Calculated properties

When Mg3Nb2O8 (C2/m) is calculated with r2SCAN meta-GGA, the Mg RMS displacement per axis at 298 K is 0.075 Å, the Nb RMS displacement per axis at 298 K is 0.065 Å and the O RMS displacement per axis at 298 K is 0.081 Å. We ran r2SCAN meta-GGA on huntite-type neodymium aluminum borate and found that its Nd RMS displacement per axis at 298 K is 0.071 Å, its Al RMS displacement per axis at 298 K is 0.060 Å, its B RMS displacement per axis at 298 K is 0.064 Å and its O RMS displacement per axis at 298 K is 0.073 Å. When morinite (NaCa2Al2(PO4)2(OH)F4·2H2O) is calculated with r2SCAN meta-GGA, the Na RMS displacement per axis at 298 K is 0.114 Å, the Ca RMS displacement per axis at 298 K is 0.083 Å, the Al RMS displacement per axis at 298 K is 0.072 Å, the H RMS displacement per axis at 298 K is 0.141 Å, the P RMS displacement per axis at 298 K is 0.068 Å and the O RMS displacement per axis at 298 K is 0.089 Å. When Sr3Ga2N4 (Pnna) is calculated with r2SCAN meta-GGA, the Sr RMS displacement per axis at 298 K is 0.093 Å, the Ga RMS displacement per axis at 298 K is 0.073 Å and the N RMS displacement per axis at 298 K is 0.091 Å. When Ga2SiS (I-42d) is calculated with r2SCAN meta-GGA, the Ga RMS displacement per axis at 298 K is 0.098 Å, the Si RMS displacement per axis at 298 K is 0.091 Å and the S RMS displacement per axis at 298 K is 0.088 Å. We ran r2SCAN meta-GGA on CaZn2 (Imma) and found that its Ca RMS displacement per axis at 298 K is 0.108 Å and its Zn RMS displacement per axis at 298 K is 0.111 Å. We ran r2SCAN meta-GGA on Nb2B3 (Cmcm) and found that its Nb RMS displacement per axis at 298 K is 0.045 Å and its B RMS displacement per axis at 298 K is 0.060 Å. We ran r2SCAN+rVV10 on In4Se3S2 (C2/m) and found that its In RMS displacement per axis at 298 K is 0.107 Å, its Se RMS displacement per axis at 298 K is 0.101 Å and its S RMS displacement per axis at 298 K is 0.105 Å.